Simulation summary

HISS+SOC gives SBr in #41 (4 GPa) a computed band gap of 3.11 eV. AM05 predicts that SrYZn in P4/nmm has a volume of 31.4 Å³ per atom. PBEsol+DMFT gives Ti₂Ag₄Ni₂B in #139 a computed band gap of 0.00 eV. BEEF-vdW gives FeIr7 in Fm-3m (remark: not the ground state) a lowest optical phonon at the zone centre (negative if imaginary) of 83.77 cm⁻¹. GGA-PBEsol predicts that ZrTaNb₂ in #225 (remark: without LO-TO splitting) has a highest zone-center phonon frequency of 188 cm⁻¹. HSE06+D3(BJ) predicts that SrH₂SeS in #156 has a computed band gap of 4.01 eV. LDA predicts that CaCd2Zn2Te5 in R3m has a volume of 32.3 Å³ per atom. r2SCAN-L predicts that GeSn₂C₃ in #156 has a formation energy of 0.63 eV per atom. vdW-DF-C09 gives Y₂RuNi₃ in #166 a volume of 15.3 Å³ per atom. GGA-PBEsol gives HfMoN₂ in #51 a formation energy of -1.15 eV per atom. HSE06 gives Sr2CaAu in P4mm a density of states within about 0.2 eV of the Fermi level of 0.795 states/eV per atom. LDA gives Ta₂CN in #36 a density of states within about 0.2 eV of the Fermi level of 0.512 states/eV per atom.